compound, case, theory, remark, vertical level above valence band of β-Ga2O3 (charge +1 to 0) [eV], reorganisation energy released in charge state 0 after vertical charge transition from +1 [eV], vertical level above valence band of β-Ga2O3 (charge 0 to +1) [eV], reorganisation energy released in charge state +1 after vertical charge transition from 0 [eV], "offset ΔQ of the potential energy minima in the configuration coordinate diagram, +1/0 [amu^½ Å]"
oxygen vacancy near the a-Al2O3/β-Ga2O3(-201) interface, "β-Ga2O3 side of interface 1, 1.1 Å deep, site bound to 3 Ga atoms", HSE06 hybrid DFT, one site in one model; a metastable level; this method missed its lab check; includes rebonding, 3.48, 1.49, 0.75, 1.24, 3.5